Simulation summary

compound, space group, theory, density of states within about 0.2 eV of the Fermi level [states/eV per atom], spin polarisation near the Fermi level [%], largest spin moment on one atom [μB]
Ti2Hf2VN5, I4mm, RPBE, 0.494, 14.04, 0.589